First-principles data

We ran EAM (force field) on the (11-20) surface of Co2Pd2Ni (R3m) (7.8 Å film) and found that its surface energy is 1.8 J/m².
When the Zn_Cd defect in tetragonal ordered RbMg0.5Cd0.5F3 (P4/mmm) (site fraction 1/4) is calculated with DFT-r2SCAN, the substitution energy is -0.5 eV.
When a (110)-oriented surface of tetragonal Cu3Ag7 (P4mm) (6.0-Å-thick slab) is calculated with DFT-HSE06 (remark: doubtful), the density of states within about 0.2 eV of the Fermi level is 0.251 states/eV per atom.
When the Pb_Cu defect in orthorhombic Cu2La2O5 (Pbam) (site fraction 1/8) is calculated with r2SCAN+SOC, the density of states within about 0.4 eV of the Fermi level is 0.216 states/eV per atom.